1. BaCu2S2 (Pnma): DFT (r2SCAN) density 5.67 g/cc, formation energy with respect to competing phases 9 meV per atom, E$_{coh}$ 4.27 eV/atom
2. SnCo$_2$NiO$_6$ (Pc): r²SCAN+U+rVV10 density 6.91 g/cc, formation energy with respect to competing phases 113 meV per atom